Simulation summary

* InGaZnO₄ (IGZO) (space group P2/m, #10), Sn_In-Zn_Ga associate, Ga and Zn ordered in rows, charge +1, spin 1/2, on the In site with 6 O at a mean 2.19 Å, about Cs symmetry, nucleus: Ga with 5 O at 1.89 to 2.00 Å, 1.94 Å from the atom with the most spin: DD-PBE0 on HSE06 geometries e²qQ/h for ⁶⁹Ga 23.7 MHz, atomic spin population (Voronoi partitioning) -0.011 electrons
* *CH₃CH₂CH₂ → *CH₃CHCH₂ + *H over Ir(211): harmonic transition-state theory on optB88-vdW//rev-vdW-DF2 (remark: the same calculation in rev-vdW-DF2 missed its lab check on barriers) base-10 logarithm of the forward reaction rate constant in s⁻¹ at 200 °C 10.1, base-10 logarithm of the forward reaction rate constant in s⁻¹ at 300 °C 10.6, base-10 logarithm of the forward reaction rate constant in s⁻¹ at 400 °C 10.9, lg(k_rev/s⁻¹) at 300 °C, site-normalised, unit coverages 3.7
* diffusion of the Al vacancy along the Σ5 (310)[001] symmetric tilt grain boundary in CsCl-type NiAl: RPBE (remark: not checked against measurements) energy barrier to migration along [001] 1.02 eV, energy barrier to migration along [1-30] 2.38 eV, minimum migration barrier over directions, relative to the bulk value -0.63 eV, migration barrier in the easiest direction minus the bulk's, plus the segregation energy -1.36 eV
* ion-pair process e⁻ + RuI₂(CO) → [RuI₂]⁻ + [CO]⁺ + e⁻ (gas phase): B2GP-PLYP-D3(BJ)//ωB97X-D3(BJ) (remark: not checked against measurements) thermochemical onset at 0 K 12.79 eV
* bare AlN(10-10) slab, etch step CHF3(g) → CF2 (near the surface, with no covalent bond to it) + F (on 1 Al) + H (on 1 N) (CHF3 breaking its C-F bond), supercell cross-section 0.93 nm²: transition-state theory on RPBE//r2SCAN+rVV10 (remark: not checked against measurements) log₁₀ of the barrier-crossing rate (s⁻¹ per free site) from the gas phase at 250 °C and 1 Torr 1.1, log₁₀ of the barrier-crossing rate (s⁻¹ per free site) from the gas phase at 600 °C and 1 Torr 1.7
* the reaction Ru(acac)2(CO)2* → Ru(acac)(CO)2* + acac* on Ru(0001) precovered with 1.3 acac per nm², 1.59 nm² cell, acac: acetylacetonate: harmonic transition-state theory on r2SCAN+rVV10//rev-vdW-DF2 (remark: the same calculation in rev-vdW-DF2 missed its lab check on clean surfaces' barriers; the barrier may be too high, as the path starts above the reactants' lowest state; the saddle is mainly another motion than the bond's breaking; may be too fast, as any rise to the separated fragments isn't counted) base-10 logarithm of the forward reaction rate constant in s⁻¹ at 200 °C 2.2, base-10 logarithm of the forward reaction rate constant in s⁻¹ at 300 °C 4.2, base-10 logarithm of the forward reaction rate constant in s⁻¹ at 400 °C 5.7
* vapor-phase elimination of atomic H from CF₃CH₂CF₃ to give CF₃CHCF₃, parent molecule: 1,1,1,3,3,3-hexafluoropropane: B2GP-PLYP-D3(BJ)//ωB97X-D3(BJ) (remark: not checked against measurements) bond cleavage energy at 0 K 4.40 eV
* α-cristobalite SiO2(101) with 4.9 single silanols per nm², Cl atom (bonded to Al; accepting 2 H bonds from O) of intact adsorbed AlMe2Cl, coverage 0.61 per nm²: HSE06 ΔSCF on r2SCAN+rVV10 geometries (remark: its lab check passed, but had no case like this) BE(Cl 2p3/2) relative to E_vac of the surface prior to adsorption (single-line experimental calibration) 204.60 eV
* monoclinic hafnium oxide, C_O-C_O associate, charge 0, on the O site with 4 Hf at 2.14 to 2.25 Å and the O site with 3 Hf at 2.04 to 2.14 Å, atom: Hf with 5 O at 2.02 to 2.42 Å and 2 C at 2.14 to 2.18 Å, 2.1 Å from the defect: r2SCAN ground-state q_Bader(Hf) 2.42 e, Bader charge difference Δq of Hf (defective minus pristine crystal) -0.23 e
* In-Ga-Zn oxide (amorphous, 2:1:1 metal atomic ratio), O atom (bonded to 1 In, 1 Ga and 1 Zn; 2.45 Å from the defect) at an O vacancy holding two H (charge 0; as two H on metals; the missing O was bonded to 1 In, 1 Ga and 2 Zn; nearest metals In at 1.9 Å, Ga at 2.0 Å, Zn at 2.1 Å, Zn at 2.2 Å and Zn at 3.6 Å): r2SCAN (remark: such values missed their lab check; a learned potential made the glass) ¹⁷O QCC (C_Q) 3.88 MHz, EFG tensor asymmetry 0.24
* second transition state in the aqueous cleavage of the Si-N bond of Si(OPO(OH)2)(OH)2-NHSiH3 (a cluster model of nitride in phosphoric acid) by water, 3 further explicit waters, in pure water, associative path; at this point: H transfer: ωB97M-V/SMD//B3LYP-D4 Si-N WBO (bond to leaving group) 0.44, charge of the central Si in Knizia's intrinsic atomic orbital scheme 1.86 e, IAO-derived partial atomic charge on the N being displaced -0.93 e
* amorphous InZnO_x (In/Zn = 1/2), O atom (neighbours Zn at 2.02 Å (which has 4 O), Zn at 2.06 Å (4 O), Zn at 2.08 Å (4 O), In at 2.13 Å (5 O); 2.32 Å from the defect) at an O vacancy (charge +2; the missing O was bonded to 3 In and 2 Zn; nearest metals Zn at 2.2 Å, In at 2.4 Å, In at 2.4 Å, Zn at 2.4 Å and In at 2.6 Å): HSE06 ΔSCF on r2SCAN geometries (remark: not checked against measurements; a learned potential made the glass; without the cell's charged background, about 0.2 eV higher per unit of positive charge) O 1s binding energy relative to the average for oxygen in the defect-free film 0.55 eV
* antiparallel HfSe₂/ZrSe₂ heterobilayer with AbC AcB stacking (HfSe₂ on top), sites labeled bottom to top, uppercase for anions and lowercase for cations, strained to the same lattice parameter: r2SCAN+rVV10 (remark: not checked against measurements) interlayer spacing d (between the facing atomic planes) 3.178 Å, Δφ (electrostatic potential in vacuum, above minus below) 88.5 mV, interlayer shear mode frequency in the rigid-layer approximation 12.7 cm⁻¹, wavenumber of the rigid-layer breathing mode 28.6 cm⁻¹, interlayer electron transfer (bottom to top) -2.12 ×10¹² cm⁻²
* gas-phase dissociative electron attachment e⁻ + BiPh2 → BiPh + Ph⁻: r2SCAN-D4//ωB97X-D3(BJ) (remark: not checked against measurements) thermochemical onset at 0 K 1.20 eV
* polar o-Hf₀.₅Zr₀.₅O₂ with 6.25% of the cations replaced by Gd and 1.56% of the O sites left vacant as compensation, (111) film, -2% epitaxial strain, one Hf₁₅Zr₁₅Gd₂O₆₃ SQS supercell: LDA (remark: not checked against measurements) mean static relative permittivity at constant strain 22.5, static relative permittivity εr along the film normal at constant strain 23.0, mean optical dielectric constant 5.28, ε11^S (static, a = long axis) 19.3, clamped static relative permittivity along b 23.6, polar-axis (c) static dielectric constant, strain-clamped 24.7
* Si-site Sb at the coincidence heterointerface of CoSi₂(111) (Si termination) with Ru(0001), one solute atom per 0.86 nm², with Ru strained 2% and 2% to fit a 7:13 surface-cell match at 5.2° rotation: r2SCAN (remark: this method missed its lab check; an idealized interface, with no sites tried inside the Ru; the conductor would break within itself first) Rice-Wang change in work of separation per solute atom, solute on the CoSi₂ fracture surface (negative if embrittling) -2.07 eV, shift in the work of separation per unit interface area due to segregation, for cleavage leaving the solute on CoSi₂ -0.39 J m⁻²
* gas-phase dissociative ionization e⁻ + disilazane → SiH3NH⁺ (rearranged) + SiH3 + 2 e⁻: B2GP-PLYP-D3(BJ)//ωB97X-D3(BJ) (remark: not checked against measurements) thermochemical onset at 0 K 10.41 eV
* amorphous In-Zn oxide (In:Zn = 5:1), O atom (bonded to 4 In; 3.23 Å from the defect) at interstitial H (charge +1; as a hydroxyl; nearest metals In at 2.4 Å, Zn at 2.5 Å, In at 2.6 Å, Zn at 2.9 Å and In at 3.2 Å): r2SCAN (remark: not checked against measurements; a learned potential made the glass; without the cell's charged background, about 0.2 eV higher per unit of positive charge; with the core hole its sign may differ) initial-state O 1s core-level binding energy shift relative to the O average in the defect-free film 0.39 eV, O 1s BE shift (initial state only, same atom, defective minus pristine) 0.07 eV
* free pair of neutral magnesium and rubidium atoms, most stable electronic state found, plus sign indicates excess positive charge on the Rb side: scalar-relativistic r2SCAN dipole moment function μ(R) at R = 0.5 Å 2.96 D, dipole moment function μ(R) at R = 0.6 Å 2.11 D, dipole moment function μ(R) at R = 0.7 Å 2.08 D, dipole moment function μ(R) at R = 0.8 Å 3.61 D, dipole moment function μ(R) at R = 0.9 Å 3.59 D, dipole moment function μ(R) at R = 1 Å 3.49 D
* 180° domain wall on the (010) plane of Pca2_1 Hf₀.₉₂₉Ce₀.₀₇₁O₂, tetragonal distortion pattern reversed across the wall, polar layers aligned, Pbca-like at the wall, single random configuration of 168 sites: r2SCAN+rVV10 Hf mean bond length (domain interior) 2.147 Å, Ce mean bond length (domain interior) 2.278 Å, mean bond distance around Hf atoms at the domain wall 2.145 Å
* reaction MoO(acac)2(OH)* + H* → MoO(acac)2* + H2O* on Mo(110), acac: acetylacetonate: RPBE//rev-vdW-DF2 (remark: this method puts whole depositions too far uphill) ΔrE for separately adsorbed species 0.48 eV
* Ge substituting for Ti in amorphous TiN, sample mean, one value per site: RPBE on r2SCAN geometries (remark: not checked against measurements; a learned potential made the glass) substitution energy with bulk Ge and bulk Ti as reference states 3.95 eV
* AlN:Zn,Hf (4.17 and 4.17 cat%, respectively), layered hexagonal structure with the layers fixed flat, stress-free, Al₄₄Zn₂Hf₂N₄₈ SQS supercell, one configuration: r2SCAN+rVV10 average volume per cation 19.91 Å^3, axial ratio c/a 1.264
* gas-phase dissociation AlCl2(dmp) → AlCl(dmp) + Cl, dmp: 3-dimethylaminopropyl: r2SCAN-D4//ωB97X-D3(BJ) (remark: not checked against measurements) bond cleavage energy at 0 K 5.32 eV